(110) Sc4AsSe4 surface [I4/m], t_film = 18.0 Å
functional: vdW-DF-cx
work function: 3.71 eV